First-principles data

r2SCAN meta-GGA run on P₃Sc₈Se₄ in C2/m, no. 12 finished: colour CIELAB (L*) = 60, colour CIELAB (a*) = -1, colour CIELAB (b*) = -2, colour CIELAB (C*) = 2
r2SCAN meta-GGA run on Ir4PtIn5 in P4/mmm finished: colour CIELAB (L*) = 74, colour CIELAB (a*) = 3, colour CIELAB (b*) = 4, colour CIELAB (C*) = 5
r2SCAN meta-GGA run on Cu₂Ga₇Y₃ in R-3m, no. 166 finished: colour CIELAB (L*) = 82, colour CIELAB (a*) = 2, colour CIELAB (b*) = -2, colour CIELAB (C*) = 2
r2SCAN meta-GGA run on Ag₆YZr in Pmm2, no. 25 finished: colour CIELAB (L*) = 77, colour CIELAB (a*) = 3, colour CIELAB (b*) = 6, colour CIELAB (C*) = 7
r2SCAN meta-GGA run on Er2Ni2Sn in P4/mbm finished: colour CIELAB (L*) = 79, colour CIELAB (a*) = 2, colour CIELAB (b*) = 3, colour CIELAB (C*) = 3
r2SCAN meta-GGA run on AuNTa₃ in Cmcm, no. 63 finished: colour CIELAB (L*) = 77, colour CIELAB (a*) = 2, colour CIELAB (b*) = 0.00, colour CIELAB (C*) = 2
r2SCAN meta-GGA run on CaMg2Pd9 in P4/mmm finished: colour CIELAB (L*) = 79, colour CIELAB (a*) = 0.00, colour CIELAB (b*) = 0.00, colour CIELAB (C*) = 0.00
r2SCAN meta-GGA run on YPd14Bi in P4/mmm finished: colour CIELAB (L*) = 81, colour CIELAB (a*) = 0.00, colour CIELAB (b*) = 5, colour CIELAB (C*) = 5
r2SCAN meta-GGA run on Nb₅Ti in Cmmm, no. 65 finished: colour CIELAB (L*) = 78, colour CIELAB (a*) = 3, colour CIELAB (b*) = -2, colour CIELAB (C*) = 3
r2SCAN meta-GGA run on Ag₂AuIn in F-43m, no. 216 finished: colour CIELAB (L*) = 79, colour CIELAB (a*) = 5, colour CIELAB (b*) = -3, colour CIELAB (C*) = 6
r2SCAN meta-GGA run on PtSSc₄Se₂ in P2/m, no. 10 finished: colour CIELAB (L*) = 66, colour CIELAB (a*) = -3, colour CIELAB (b*) = 12, colour CIELAB (C*) = 12
r2SCAN meta-GGA run on As₃Sc₄Se in Cmmm, no. 65 finished: colour CIELAB (L*) = 67, colour CIELAB (a*) = -1, colour CIELAB (b*) = -3, colour CIELAB (C*) = 4